First-principles data

Formula; Space group; Method; Remark; Enthalpy of formation [eV per atom]
Hf3Zr2Co2; #12; BEEF-vdW; doubtful: it includes the strain energy of another functional's geometry; -0.23